zinc-blende GaAs (F-43m), B_Ga–Ga_As, charge +1, spin 1/2, about Cs symmetry, nucleus: Ga with 3 As at 2.44 to 2.47 Å and 1 Ga at 2.57 Å, 2.57 Å from the atom with the most spin, mean of 2 alike / PBEsol on HSE06 geometries (remark: probably depends on the cell's size) / atomic spin population (Voronoi partitioning): 0.106 electrons
ordered Mg0.75Cd0.25Te (P-43m), Si_i, ordered compound, μ_i set to the pure elements / HSE06 (remark: a lower state may be missing; the guest may have taken a host atom's site; not checked against measurements) / formation energy at the VBM for charge state +4: -0.01 eV
non-crystalline HfAl2O5, reaction Hf-O + HCl → Hf-Cl + H-O of one molecule with one Hf-O bond, one representative bond of length 2.07 Å between the attacked Hf (bound to 7 O) and the departing O (bound to 1 Al and 2 Hf, at 109° and 114° to the bond) / r2SCAN+rVV10 (remark: a learned potential made the glass) / theoretical E_g (Γ point, unreacted cell without the molecule): 4.63 eV
gas-phase dissociation NbF4(NEtMe) → NbF4 + NEtMe / B2GP-PLYP-D3(BJ)//ωB97X-D3(BJ) (remark: not checked against measurements) / bond cleavage energy at 0 K: 3.24 eV